First-principles data

r²SCANh predicts that Na$_{2}$S$_{4}$TaV (P$\bar{6}$m2, hexagonal) has a calculated bandgap energy of 0.60 eV.